DFT results

Q: What does TM give for SnZrScN in P-6m2?
A: The density of states N(E) averaged over approximately E_F ± 0.2 eV is 0.352 states/eV per atom.

Task: estimate the HSE06 hybrid DFT result for CaCu2Sn2 in I4/mmm (remark: doubtful: it includes the strain energy of another functional's geometry).
Answer: relative energy vs. the C2/m polymorph 37.53 meV/atom

Q: What does BEEF-vdW give for Cu2Ni5Mn in I4/mmm?
A: The density of states N(E) averaged over approximately E_F ± 0.2 eV is 0.938 states/eV per atom, the electron spin polarization in an energy window around E_F is -20.46 % and the largest local magnetic moment (spin contribution) is 3.169 Bohr magnetons.

Task: estimate the r2SCAN+rVV10 result for VCaI4 in P2/m (remark: doubtful: it includes the strain energy of another functional's geometry).
Answer: formation energy -1.58 eV/atom

Task: estimate the optPBE-vdW result for CoRh2Se6 in C2/m (remark: doubtful: it includes the strain energy of another functional's geometry).
Answer: formation energy -0.35 eV/atom

Q: What does r2SCAN meta-GGA give for ordered Cd0.2Zn0.8O in I4/mmm (+2% isotropic strain within the (001) plane)?
A: The E_strained − E_unstrained is 4.996 meV/atom and the mean in-plane stress σ_∥ (positive = tensile) is 3.629 GPa.

Q: What does vdW-DF-C09 give for ZnAu6Nb in P4/mmm?
A: The density of states N(E) averaged over approximately E_F ± 0.2 eV is 0.466 states/eV per atom.

Q: What does sX-LDA give for Sn2Ge5Se7 in R-3m?
A: The calculated band gap is 0.00 eV.

Task: estimate the r2SCAN meta-GGA result for Fe5Si7 in I4mm (-2% isotropic strain within the (001) plane).
Answer: magnetic moment 0.44 Bohr magnetons per atom

Task: estimate the r2SCAN meta-GGA result for SnY3C in Pm-3m.
Answer: cell length a 4.887 angstrom, ρ_calc 5.656 g/cc and average distance from each atom to its closest neighbor 2.646 angstrom

Q: What does DFT-LDA give for GaHgMn4C2 in P-6m2?
A: The magnetic moment is 0.98 Bohr magnetons per atom.

Task: estimate the r2SCAN+rVV10 result for MoNbSe4 in P-3m1.
Answer: cell length a 3.387 angstrom, lattice constant c 25.98 angstrom, ρ_calc 6.495 g/cc and average distance from each atom to its closest neighbor 2.566 angstrom

Task: estimate the DFT-LDA result for Ge4SeTe3 in Pm (+0.8% uniaxial strain along [100]) (remark: doubtful: the gap is so narrow that the bands may be inverted).
Answer: average electron effective mass 0.38 m₀

Q: What does DFT (PBEsol) give for Sc6ZrSnO2 in Cm?
A: The Debye characteristic temperature from elastic data is 381.1 K.

Task: estimate the HSE06 hybrid DFT result for Hg3Ta in P-6m2 (constrained to the TaAu3 lattice).
Answer: density of states N(E) averaged over approximately E_F ± 0.2 eV 0.399 states/eV per atom, average Fermi velocity 6.074 10⁵ m/s, isotropic shear modulus μ (Hill approximation) 65.68 GPa, modulus of elasticity (Hill average) 179.2 GPa, single-crystal elastic constant C11 304.8 GPa and single-crystal elastic constant C12 191.9 GPa

Task: estimate the MACE-MPA-0+D3(BJ) (machine-learned potential) result for Ga2AgCuS3Te in Cm.
Answer: bulk modulus K 63 GPa

Task: estimate the HSE06 hybrid DFT result for VTiCSi in P-3m1.
Answer: bulk modulus K 207 GPa

Task: estimate the PET-OMat-S (machine-learned potential) result for Ga2Si2O7 in C2/m (-1.2% uniaxial strain parallel to [001]).
Answer: volume 10.7 A^3/atom

Q: What does r2SCAN meta-GGA give for calcium orthovanadate (Ca3V2O8) in C2/m (-2.25% [010] uniaxial strain, lateral dimensions fixed) (remark: doubtful)?
A: The direction-averaged hole mass m_h (harmonic mean) is 2.567 m₀.

Q: What does SevenNet-0 (machine-learned potential) give for BeCu2GeS4 in Aem2?
A: The isotropic shear modulus μ (Hill approximation) is 28.22 GPa, the modulus of elasticity (Hill average) is 74.97 GPa, the highest Γ-point phonon frequency of the simulation cell is 528.5 cm^-1, the ΔE vs. I-4 order is 18.65 meV/atom, the ν_H is 0.329 and the speed of sound (longitudinal, polycrystalline) is 5.271 km/s.

Task: estimate the SevenNet-0 (machine-learned potential) result for Au3AgO4 in P1.
Answer: formation energy -0.08 eV/atom

Task: estimate the r2SCAN meta-GGA result for GaAg2Au2 in Cmcm.
Answer: formation energy -0.07 eV/atom

Task: estimate the r2SCAN+rVV10 result for methylammonium hexafluorosilicate (C2H12F6N2Si) in C2/c (pressure: 3 GPa).
Answer: average electron effective mass 0.97 m₀

Q: What does DFT-LDA give for WLi2S4 in I-42m (remark: doubtful: it relaxed to a cell whose proportions differ from the given one's by over 8%)?
A: The volume is 21.8 A^3/atom.

Task: estimate the r2SCAN meta-GGA result for TiZnCu in P6/mmm.
Answer: volume 13.9 A^3/atom

Task: estimate the Stillinger-Weber (force field) result for Hg4Cd2S3Se3 in Cm ((100) biaxial strain, ε_∥ = -2.4%, ε_⊥ = 0).
Answer: E_strained − E_unstrained 12.89 meV/atom and mean in-plane stress σ_∥ (positive = tensile) -3.388 GPa

Task: estimate the DFT (PBEsol) result for RbCuAlF6 in P312.
Answer: reflectivity R(λ = 589 nm) 4.208 %, optical constant n at 589 nm 1.516, imaginary part of the refractive index at 589 nm 0.000, optical constant n at 193 nm 1.488 and imaginary part of the refractive index at 193 nm 0.019

Q: What does MACE-MPA-0 (machine-learned potential) give for Al6PAs5 in R3?
A: The formation energy is -0.51 eV/atom.

Task: estimate the rSCAN result for CuLiPb2S2F2 in P-4m2.
Answer: volume 16.9 A^3/atom

Q: What does r2SCAN meta-GGA give for MnYGe2 in Cmcm (remark: not the ground state; doubtful)?
A: The formation energy is -0.50 eV/atom.

Task: estimate the r2SCAN meta-GGA result for GaCuLa in P63/mmc (remark: doubtful: it relaxed to a cell whose proportions differ from the given one's by over 8%).
Answer: lowest zone-center optical phonon frequency (negative if imaginary) 62.11 cm^-1

Q: What does HSE06 hybrid DFT give for CdBe3S4 in P-43m?
A: The calculated band gap is 4.17 eV.